DFT results

formula  space group  system  theory  remark  result  experiment
paraelectric antimony sulfoiodide  Pnma  Hg at the Sb position, 1 out of 8  rVV10  -  substitution energy 1.86 eV  -
MoGeO4  I41md  -  HSE12s  -  net moment 0.33 μB per atom  -
RbAg3Te2  P-3m1  neutral Ag vacancy, supercell size: 36 atoms  HSE06  -  theoretical widest gap near the Fermi level 1.384 eV; theoretical gap between filled and empty levels 1.384 eV; net spin moment of the cell 1 μB; largest spin moment on one atom 0.280 μB  -
Sc4Ge2O  I4/mmm  Bi at the Ge position, 1 out of 10  r²SCAN  -  lattice constant a 4.156 Å; lattice constant c 14.90 Å; mean distance from the doped site to its 9 nearest neighbours 3.086 Å; change in volume per atom 1.618 %  -
K2Sc2As2O  I4/mmm  Sr at the K position, 1 out of 10  HSE06  doubtful: it includes the strain energy of another functional's geometry  substitution energy -0.92 eV  -
WTi2VC4  P-1  Cr at the W position, 1 out of 4  r²SCAN  -  lattice constant a 3.019 Å; lattice constant b 5.227 Å; lattice constant c 5.250 Å; mean distance from the doped site to its 6 nearest neighbours 2.120 Å; change in volume per atom -0.865 %  -
ordered GaAs0.5Sb0.5  Pmn21  Al at the Ga position (site 3 of 4), 1 out of 16  HSE06  -  theoretical widest gap near the Fermi level 0.697 eV; theoretical gap between filled and empty levels 0.697 eV  undoped GaAs0.5Sb0.5 (alloy, F-43m): band gap = 0.81 eV
(1 1 0)-oriented Ta5W4Pt surface  P4/mmm  6.9-Å-thick slab  PET-OMat-S (machine-learned potential)  -  surface energy 2.62 J/m²  -
Li3AcAsP  C2/m  -  HISS  -  volume 19.6 Å³ per atom  -
Zn3STe2  Imm2  -  HISS  -  theoretical band gap 2.36 eV  -
(1 0 0)-oriented ScNiP surface  Pnma  12.5-Å-thick slab  PBEsol  -  theoretical band gap 0.00 eV  -
Ge7Si4C3  Cm  N at the C position (site 1 of 3), 1 out of 9  LDA  -  density of states within about 0.4 eV of the Fermi level 0.101 states/eV per atom  -
GeSi8C3  Pmm2  neutral Ge-on-C antisite defect (next to 1 C), supercell size: 24 atoms  GFN1-xTB (tight binding)  -  density of states within about 0.4 eV of the Fermi level 0.172 states/eV per atom  -
RbTmO2  R-3m  -  OFR2  -  density of states within about 0.2 eV of the Fermi level 1.691 states/eV per atom; mean Fermi velocity 0.331 10⁵ m/s; spin polarisation near the Fermi level -100 %; largest spin moment on one atom 1.802 μB  -
Sr3GeO  Pnma  (100) surface, 3.5 Å film  HSE06  -  mean distance to the nearest neighbour 2.571 Å; distance between the film's outermost nuclei 2.147 Å; shortest distance between two atoms 2.406 Å  -
PbO (lead(II) oxide)  Pnma  2D sheet, thickness of 2 layers  LAK  -  ionization potential 4.70 eV  -
Cu4Pd2Co8NiPt  I4/mmm  -  HSE06  -  net moment 1.12 μB per atom  -
ScMoCr4  F-43m  -  PBEsol  -  density of states within about 0.4 eV of the Fermi level 0.784 states/eV per atom; shear modulus (Hill average) 80.17 GPa; Young's modulus (Hill average) 214.5 GPa; elastic constant C11 315.4 GPa; elastic constant C12 173.0 GPa; elastic constant C44 86.78 GPa  -
Hf4MoWSi4  P4/m  -  r²SCAN  -  density 11.10 g/cm³; mean distance to the nearest neighbour 2.540 Å; lattice constant a 6.649 Å; lattice constant c 3.744 Å; mean distance from W to its 4 nearest neighbours 2.617 Å; mean distance from Mo to its 4 nearest neighbours 2.617 Å  -
Zr8Al4CN3  P-3m1  Si at the Al position (site 2 of 2), 1 out of 12  r2SCAN+SOC  -  density of states within about 0.4 eV of the Fermi level 0.357 states/eV per atom  -
ScIn  P4/mmm  -  r²SCAN  -  density of states within about 0.4 eV of the Fermi level 0.794 states/eV per atom  -
(1 0 0)-oriented AgZn2AlSe4 surface  I-42m  8.6-Å-thick slab  r²SCAN  -  ionization potential 5.97 eV  -
PtTe2 (platinum ditelluride)  Pa-3  neutral Te interstitial, supercell of 24 atoms, under platinum-rich conditions  PET-OMat-S (machine-learned potential)  -  defect formation energy 3.55 eV  -
Nb5Co  P4/mmm  -  r²SCAN  -  density of states within about 0.4 eV of the Fermi level 1.063 states/eV per atom  -
RuSn2  I4/mcm  Cd at the Ru position, 1 out of 8  HSE06  -  density of states within about 0.4 eV of the Fermi level 0.355 states/eV per atom  -
Fe4Co3  I4/mmm  -  EAM (force field)  -  volume 11.4 Å³ per atom  -
ordered Sn0.25Ge0.75SeS  P1  -  r2SCAN+D3(BJ)  -  mean electron mass 0.64 electron masses  -
(1 0 1)-oriented Ra2TeF2 surface  I4/mmm  8.5-Å-thick slab  HSE06  -  theoretical band gap 2.07 eV  -
RhCo4Ga5  P4/mmm  -  PBEsol  -  density of states within about 0.2 eV of the Fermi level 0.549 states/eV per atom; shear modulus (Hill average) 72.30 GPa; Young's modulus (Hill average) 193.8 GPa; elastic constant C11 246.6 GPa; elastic constant C12 189.2 GPa; elastic constant C13 169.4 GPa  -
NaAg3ZrSeS3  R3m  -  PBEsol  -  bulk modulus 38 GPa  -
ordered In0.5Ga0.5Se  Pmm2  -  r2SCAN+D3(BJ)  -  hole mass (harmonic mean over directions) 0.279 m_e  -
GeHfO3  R3m  V substituting for Hf, 1 in 9  B3LYP  doubtful  theoretical widest gap near the Fermi level 3.054 eV  -